At the rigid-ion Morse (force field) level, rutile TiO2 in P42/mnm (-1.2% biaxial strain in the (110) plane) shows a strain energy per atom of 5.064 meV atom⁻¹ and a half-trace of the in-plane stress tensor (compression negative) of -6.602 GPa.
According to GFN1-xTB (tight binding), Ga7AlN8 in Cm (-0.5% [010] uniaxial strain) has a strain energy per atom of 0.144 meV atom⁻¹ and a uniaxial stress σ (positive in tension) of -0.718 GPa.